DFT results

optB88-vdW//r²SCAN+rVV10 predicts that the reaction HfCl4 → HfCl3* + Cl* at a full inhibitor layer of pinacolborane (bound by HBpin + H* → BC6H12O2* + H2; 3.3 per nm²) on amorphous HfO2 with 6.7 OH per nm² (1.19 nm² cell) (remark: not checked against measurements; one patch of a glass that a learned potential made; the top may be a constrained point on the way into the layer) has a transition-state level, with the zero of energy at the separated reactants of 2.72 eV and a TS energy on the inhibited surface relative to that on the uninhibited surface, each at its best site of 4.72 eV. r²SCAN+rVV10 gives the reaction Ru(tmm)(CO)3 → Ru(tmm)(CO)2* + CO* (Ru(tmm)(CO)3 = tricarbonyl(trimethylenemethane)ruthenium) at a full inhibitor layer of 1-octanethiol (bound by OctSH → C8H17S* + ½ H2; 5.6 per nm²) on bare TiN(100) slab (simulation cell cross-section 1.78 nm²) (remark: not checked against measurements; from a constrained structure, not a true saddle) a transition-state level, with the zero of energy at the separated reactants of 6.41 eV, an energy barrier with respect to the adsorbed state of 6.72 eV and a TS energy on the inhibited surface relative to that on the uninhibited surface, each at its best site of 7.18 eV. r²SCAN+rVV10 predicts that the reaction C10H23Si* + H2 → C10H24Si + H* at a full inhibitor layer of (dimethylamino)dimethyl(octyl)silane (bound by SiMe2(nOct)(NMe2) + H* → SiC10H23* + C2H7N; 0.7 per nm²) on methylated a-SiO2 (SiOCH model) with 2.8 Si-CH3 and 1.4 OH per nm² (simulation cell cross-section 1.45 nm²) (remark: one patch of a glass that a learned potential made; the slab may have a lower form) has a r(H–O) for the bond formed, product structure of 0.96 angstrom. transition-state theory on r²SCAN+rVV10 predicts that the reaction MoCl5 → MoCl4* + Cl* at a full inhibitor layer of butanethiol (bound by BuSH → C4H9S* + ½ H2; 5.9 per nm²), less one molecule per cell, on bare (100) face of copper (10 Pa gas pressure, 1.01 nm² cell) (remark: not checked against measurements; an inhibitor lifts off the surface, over an unknown barrier; from a constrained structure, not a true saddle; includes a rearrangement of the surface; the adsorbed precursor is ionized, so this holds only at about one per cell; the inhibitors move aside, over an unknown barrier; the product can fall back, so it assumes a further step that takes 1 s; the reference layer relaxed to a lower form; the top may be a constrained point on the way into the layer; with estimated vibrations) has a base-10 logarithm of the per-site net rate in s⁻¹ at 250 °C, assuming no competing reactions of -1.2, a base-10 logarithm of the per-site net rate in s⁻¹ at 400 °C, assuming no competing reactions of 1.7 and a base-10 logarithm of the per-site net rate in s⁻¹ at 550 °C, assuming no competing reactions of 0.2. r²SCAN+rVV10 gives the reaction MoCl5 → MoCl4* + Cl* at a full inhibitor layer of 1,2-ethanedithiol (bound by ethanedithiol → C2H5S2* + ½ H2; 3.4 per nm²), less one molecule per cell, on bare (110) face of tungsten (simulation cell cross-section 1.48 nm²) (remark: an unconfirmed saddle; other bonds change too; the inhibitors move aside, over an unknown barrier) a Mo–Cl distance between the reacting atoms in the transition state of 3.54 angstrom, a Mo–W distance between the reacting atoms in the transition state of 2.92 angstrom and a Cl–W distance between the reacting atoms in the transition state of 2.37 angstrom. optB88-vdW//r²SCAN+rVV10 gives the reaction C8H18O3P* + H2O → OctPO3H2 + OH* at a full inhibitor layer of octylphosphonic acid (bound by OctPO3H2 → PC8H18O3* + ½ H2; 5.7 per nm²) on bare Ru(0001) (1.57 nm² cell) (remark: r2SCAN+rVV10 missed its lab check on layers' densities and losses; a higher saddle may lie on the way; other bonds change too) a transition-state level, with the zero of energy at the separated reactants of 2.31 eV. transition-state theory on HSE06-D3(BJ)//r²SCAN+rVV10 gives the reaction C4H10O3P* + H2O → BuPO3H2 + OH* at a full inhibitor layer of butylphosphonic acid (bound by BuPO3H2 + OH* → PC4H10O3* + H2O; 1.4 per nm²) on amorphous WO3 with 4.1 OH per nm² (a model of tungsten's native oxide) (1.46 nm² cell, gas at 10 Pa) (remark: r2SCAN+rVV10 missed its lab check on layers' densities and losses; an approximate top, which may be no true saddle; an unconfirmed saddle; one patch of a glass that a learned potential made; with estimated vibrations) an Arrhenius activation energy referenced to the adsorbed state at 250 °C of 1.98 eV, a log k (base 10, k in s⁻¹) for the surface reaction from the adsorbed state at 250 °C of -3.9, a log10(k_rev/s⁻¹) at 250 °C of 1.2 and a log10 of the reaction probability per surface collision at 250 °C of -15.4.